Within r2SCAN+U, orthorhombic caesium ferrate in Pnma is found to have a one-dimensional rms displacement of Cs atoms at 0 K of 0.048 Å, a one-dimensional rms displacement of Fe atoms at 0 K of 0.046 Å and a one-dimensional rms displacement of O atoms at 0 K of 0.076 Å.
Within r2SCAN, cubic VIrGe in F-43m is found to have a one-dimensional rms displacement of V atoms at 0 K of 0.037 Å, a one-dimensional rms displacement of Ir atoms at 0 K of 0.027 Å and a one-dimensional rms displacement of Ge atoms at 0 K of 0.036 Å.